When palladium at the silver position (next to 5 Ag and 7 Al) in monoclinic Al5Ag4 (space group #12) (1 in every 12 substituted) is calculated with OFR2 (remark: doubtful: it includes the strain energy of another functional's geometry), the substitution energy is -1.6 eV.
When Br substituting for O (site 1 of 4) in Sr3Sn2O7 (space group Cmcm) (1 in 28) is calculated with SevenNet-l3i5 (machine-learned potential), the substitution energy is 3.5 eV.
We ran DFT (PBEsol) on tantalum at the indium position in indium(II) telluride-II (1 in every 16 substituted) and found that its substitution energy is 0.9 eV.
We ran DFT (PBEsol) on hydrogen at the oxygen position (1-fold site) in triclinic Sn3PO4F3 (space group #1) (1 in every 12 substituted) and found that its substitution energy is 5.0 eV.
We ran HSE06 hybrid DFT on nickel at the iron position in tetragonal In8FeLa2 (space group #123) (1 in every 4 substituted) (remark: not the ground state) and found that its substitution energy is -1.2 eV.
When sulfur at the tellurium position (3-fold site) in alpha-dibismuth tritelluride (1 in every 21 substituted) is calculated with r2SCAN+D3(BJ), the substitution energy is -0.1 eV.
When magnesium at the aluminum position in hexagonal AlTa3C2 (space group #194) (1 in every 8 substituted) is calculated with r2SCAN meta-GGA, the substitution energy is 0.9 eV.
We ran HSE06 hybrid DFT on arsenic at the antimony position in monoclinic Sc3Sb2Te (space group #12) (1 in every 10 substituted) and found that its substitution energy is -0.9 eV.
When bismuth at the platinum position in rhombohedral PtSe2 (platinum(IV) selenide) (space group #166) (1 in every 8 substituted) is calculated with PET-OMat-S (machine-learned potential) (remark: doubtful: it includes the strain energy of another functional's geometry), the substitution energy is 1.2 eV.
We ran DFT (PBEsol) on tin at the indium position (4-fold site) in cubic In5CaO8 (space group #216) (1 in every 20 substituted) (remark: doubtful) and found that its substitution energy is 0.2 eV.
When hafnium at the tantalum position in hexagonal TaTi5 (space group #189) (1 in every 6 substituted) is calculated with HSE06 hybrid DFT, the substitution energy is -0.1 eV.
When antimony at the germanium position in cubic inverse perovskite Ca3GeO (1 in every 8 substituted) is calculated with r2SCAN meta-GGA (remark: doubtful), the substitution energy is -0.8 eV.
We ran rev-vdW-DF2 on antimony at the silicon position in β-dimagnesium silicide (1 in every 16 substituted) (remark: doubtful: it includes the strain energy of another functional's geometry) and found that its substitution energy is -0.4 eV.
We ran PET-OMat-S (machine-learned potential) on tantalum at the hafnium position in tetragonal NiPt2Hf (space group #123) (1 in every 8 substituted) and found that its substitution energy is 1.6 eV.
We ran r2SCAN meta-GGA on lead at the indium position (site 1 of 4) in monoclinic Al2GaIn4N7 (space group #8) (1 in every 8 substituted) and found that its substitution energy is 2.5 eV.
We ran HSE06 hybrid DFT on tin at the gallium position in orthorhombic GaIr2Y5 (space group #69) (1 in every 4 substituted) and found that its substitution energy is -0.7 eV.
We ran r2SCAN+SOC on Ge substituting for Si (site 2 of 2) in W2TiSi2C5 (space group R3m) (1 in 8) and found that its substitution energy is 1.2 eV.
We ran r2SCAN+D3(BJ) on As substituting for P (site 2 of 3) in SrP2 (space group P21/c) (1 in 24) and found that its substitution energy is 0.1 eV.
We ran WC on cadmium at the silicon position (site 2 of 4) in triclinic SiO2 (silicon(IV) oxide) (space group #1) (1 in every 8 substituted) (remark: doubtful: it includes the strain energy of another functional's geometry) and found that its substitution energy is 10.0 eV.
When nickel at the ruthenium position in WC-type ruthenium monoboride (1 in every 18 substituted) is calculated with MACE-MPA-0 (machine-learned potential), the substitution energy is 0.8 eV.
When aluminum at the manganese position in tetragonal MnCuIn2S4 (space group #121) (1 in every 4 substituted) is calculated with vdW-DF-cx (remark: doubtful: it includes the strain energy of another functional's geometry), the substitution energy is -0.2 eV.
When carbon at the arsenic position (site 2 of 3) in triclinic In6N2PAs3 (space group #1) (1 in every 6 substituted) is calculated with r2SCAN meta-GGA, the substitution energy is 3.1 eV.
We ran mBEEF on titanium at the scandium position (12-fold site) in monoclinic Pd4Sc5Si6 (space group #12) (1 in every 10 substituted) (remark: doubtful: it includes the strain energy of another functional's geometry) and found that its substitution energy is 0.6 eV.
We ran HSE06 hybrid DFT on copper at the manganese position in cubic FeMnSi2 (space group #225) (1 in every 8 substituted) and found that its substitution energy is -1.6 eV.